First-principles data

Task: estimate the r2SCAN+rVV10 shifted to the HSE06 gap result for AgTeBr (P21/m).
Answer: n_∞ 2.85, high-frequency dielectric constant 8.12, real part of the complex refractive index at 589 nm 3.46, long-wavelength birefringence 0.834, Δn at 589 nm 1.625 and direct absorption edge (α = 1 μm⁻¹) 1.45 eV

Q: What does r2SCAN+rVV10 shifted to the HSE06 gap give for monoclinic TlIn2PaBr8 (P2/m)?
A: The n_∞ is 2.12, the high-frequency dielectric constant is 4.49, the real part of the complex refractive index at 589 nm is 2.05, the long-wavelength birefringence is 0.144, the Δn at 589 nm is 0.407 and the direct absorption edge (α = 1 μm⁻¹) is 1.73 eV.

Task: estimate the r2SCAN+rVV10 shifted to the HSE06 gap result for LuO(NO3) (Aem2).
Answer: n_∞ 1.83, high-frequency dielectric constant 3.35, real part of the complex refractive index at 589 nm 1.86, long-wavelength birefringence 0.120, Δn at 589 nm 0.131 and Abbe's number 41

Task: estimate the r2SCAN+U shifted to the HSE06 gap result for h-FeScO3.
Answer: n_∞ 2.14, high-frequency dielectric constant 4.60, real part of the complex refractive index at 589 nm 2.23, long-wavelength birefringence 0.066, Δn at 589 nm 0.091 and Abbe's number 15

Q: What does r2SCAN shifted to the HSE06 gap give for TlSbF4 (P21/c)?
A: The n_∞ is 1.77, the high-frequency dielectric constant is 3.14, the real part of the complex refractive index at 589 nm is 1.81, the long-wavelength birefringence is 0.057, the Δn at 589 nm is 0.063 and the Abbe's number is 32.

Task: estimate the r2SCAN+rVV10 shifted to the HSE06 gap result for CsGaS2-mC16.
Answer: n_∞ 1.99, high-frequency dielectric constant 3.96, real part of the complex refractive index at 589 nm 2.05, long-wavelength birefringence 0.109, Δn at 589 nm 0.119 and Abbe's number 24

Task: estimate the r2SCAN shifted to the HSE06 gap result for monoclinic Hf2ON2 (P21/m).
Answer: n_∞ 2.60, high-frequency dielectric constant 6.76, real part of the complex refractive index at 589 nm 2.76, long-wavelength birefringence 0.330, Δn at 589 nm 0.467 and direct absorption edge (α = 1 μm⁻¹) 2.83 eV

Task: estimate the r2SCAN shifted to the HSE06 gap result for rhombohedral NdSb5O12 (R-3m).
Answer: n_∞ 1.99, high-frequency dielectric constant 3.97, real part of the complex refractive index at 589 nm 2.04, long-wavelength birefringence 0.003, Δn at 589 nm 0.001 and Abbe's number 30